DFT results

With DFT-r2SCAN, we obtain for K₅Cd₃F₁₂ [P6̄2m] a Fermi-level DOS projected onto Cd 4d orbitals (per eV per Cd atom) of 0.67 and a Fermi-level DOS projected onto F 2p orbitals (per eV per F atom) of 0.71.

With DFT-r2SCAN, we obtain for Eu₂RhPdGa₄ [Amm2] a Fermi-level DOS projected onto Eu 5d orbitals (per eV per Eu atom) of 0.49, a Fermi-level DOS projected onto Eu 4f orbitals (per eV per Eu atom) of 1.02, a Fermi-level DOS projected onto Rh 4d orbitals (per eV per Rh atom) of 0.52, a Fermi-level DOS projected onto Pd 4d orbitals (per eV per Pd atom) of 0.18, a Fermi-level DOS projected onto Ga 4s orbitals (per eV per Ga atom) of 0.056 and a Fermi-level DOS projected onto Ga 4p orbitals (per eV per Ga atom) of 0.47.

Calculations on LaY₂Mg₉ [R3̄m] with DFT-r2SCAN yield a Fermi-level DOS projected onto La 5d orbitals (per eV per La atom) of 1.49, a Fermi-level DOS projected onto La 4f orbitals (per eV per La atom) of 0.13 and a Fermi-level DOS projected onto Y 4d orbitals (per eV per Y atom) of 2.04.

Calculations on SrFe2AsP [I4mm] with DFT-r2SCAN yield a Fermi-level DOS projected onto Sr 4d orbitals (per eV per Sr atom) of 0.076, a Fermi-level DOS projected onto Fe 3d orbitals (per eV per Fe atom) of 0.14, a Fermi-level DOS projected onto As 4s orbitals (per eV per As atom) of 0.006, a Fermi-level DOS projected onto As 4p orbitals (per eV per As atom) of 0.042 and a Fermi-level DOS projected onto P 3p orbitals (per eV per P atom) of 0.042.

With DFT-r2SCAN, we obtain for MgNiPdAl [F4̄3m] a Fermi-level DOS projected onto Ni 3d orbitals (per eV per Ni atom) of 0.68, a Fermi-level DOS projected onto Pd 4d orbitals (per eV per Pd atom) of 0.24 and a Fermi-level DOS projected onto Al 3p orbitals (per eV per Al atom) of 0.50.

With DFT-r2SCAN, we obtain for Zn₅Ga₂ [Ibam] a Fermi-level DOS projected onto Zn 3d orbitals (per eV per Zn atom) of 0.008, a Fermi-level DOS projected onto Ga 4s orbitals (per eV per Ga atom) of 0.097 and a Fermi-level DOS projected onto Ga 4p orbitals (per eV per Ga atom) of 0.33.

With DFT-r2SCAN, we obtain for La₂Ni₃PtGa₄ [P4̄m2] a Fermi-level DOS projected onto La 5d orbitals (per eV per La atom) of 0.81, a Fermi-level DOS projected onto La 4f orbitals (per eV per La atom) of 0.091, a Fermi-level DOS projected onto Ni 3d orbitals (per eV per Ni atom) of 0.54, a Fermi-level DOS projected onto Pt 5d orbitals (per eV per Pt atom) of 0.26, a Fermi-level DOS projected onto Ga 4s orbitals (per eV per Ga atom) of 0.051 and a Fermi-level DOS projected onto Ga 4p orbitals (per eV per Ga atom) of 0.58.

Calculations on Ba2Pd2Bi [C2/c] with r²SCAN+rVV10 yield a Fermi-level DOS projected onto Ba 5d orbitals (per eV per Ba atom) of 0.44, a Fermi-level DOS projected onto Pd 4d orbitals (per eV per Pd atom) of 0.33, a Fermi-level DOS projected onto Bi 6s orbitals (per eV per Bi atom) of 0.024 and a Fermi-level DOS projected onto Bi 6p orbitals (per eV per Bi atom) of 0.89.

With DFT-r2SCAN, we obtain for YScRh [Pnma] a Fermi-level DOS projected onto Y 4d orbitals (per eV per Y atom) of 0.80, a Fermi-level DOS projected onto Sc 3d orbitals (per eV per Sc atom) of 0.79 and a Fermi-level DOS projected onto Rh 4d orbitals (per eV per Rh atom) of 0.16.

Calculations on La₈RhAg₂ [C2/m] with DFT-r2SCAN yield a Fermi-level DOS projected onto La 5d orbitals (per eV per La atom) of 1.12, a Fermi-level DOS projected onto La 4f orbitals (per eV per La atom) of 0.12, a Fermi-level DOS projected onto Rh 4d orbitals (per eV per Rh atom) of 0.27 and a Fermi-level DOS projected onto Ag 4d orbitals (per eV per Ag atom) of 0.071.

Calculations on Ba₂Zn₃ [R3̄m] with DFT-r2SCAN yield a Fermi-level DOS projected onto Ba 5d orbitals (per eV per Ba atom) of 1.23 and a Fermi-level DOS projected onto Zn 3d orbitals (per eV per Zn atom) of 0.005.

With DFT-r2SCAN, we obtain for LaCo₂Ga₉ [P6/mmm] a Fermi-level DOS projected onto La 5d orbitals (per eV per La atom) of 0.68, a Fermi-level DOS projected onto La 4f orbitals (per eV per La atom) of 0.13, a Fermi-level DOS projected onto Co 3d orbitals (per eV per Co atom) of 0.57, a Fermi-level DOS projected onto Ga 4s orbitals (per eV per Ga atom) of 0.062 and a Fermi-level DOS projected onto Ga 4p orbitals (per eV per Ga atom) of 0.091.